| Formula | Symmetry | Theory | Formation energy [eV per atom] | observed |
|---|---|---|---|---|
| hexagonal Ba₃Fe₂WO₉ | P6₃mc | PBE+U | -2.59 | - |
| B2 CoAl | - | DFT-PBEsol | -0.63 | formation enthalpy -26.4 kcal/mol, or -0.572 eV/atom (298 K) |
| Ti3V5C4 | P3m1 | DFT-PBE | -0.45 | - |
| orthorhombic HfPtAl₂ | Pmc2₁ | DFT-PBEsol | -0.54 | - |